First-principles data

| Crystal | Symmetry | Theory | CIE 1976 lightness | a* | b* | Metric chroma C*ab |
|---|---|---|---|---|---|---|
| Sc5WRu6 | Cmmm, no. 65 | DFT (r2SCAN) | 77 | 0.00 | 1 | 1 |
| Sc2Cu6Zn | P-3m1, no. 164 | DFT (r2SCAN) | 81 | 4 | 11 | 11 |
| Mg6Pt2Au | P-3m1 | DFT (r2SCAN) | 87 | 1 | 5 | 5 |
| RhPdCuZn | F-43m | DFT (r2SCAN) | 80 | 2 | -1 | 2 |